crystal  symmetry  system  functional  remark  result
tetragonal WCr (001) surface  P4/nmm  18.0 Å thick  r2SCAN+rVV10  -  near-Fermi-level density of states (DOS, window half-width ≈ 0.2 eV) 0.843 states/eV per atom
Sr4Ca3  I4/mmm  (110) surface, 9.7 Å film  optB88-vdW  doubtful: it includes the strain energy of another functional's geometry  γ_surf 0.43 J m-2
Sc2TeS  R3m  -  HSE06  doubtful: the average over energy may be far from the value at the Fermi level itself, and can even change the other way  near-Fermi-level density of states (DOS, window half-width ≈ 0.4 eV) 0.278 states/eV per atom
Ba3SrMg2Si4O14  Cm  -  LMBJ  -  electron band mass 0.60 m0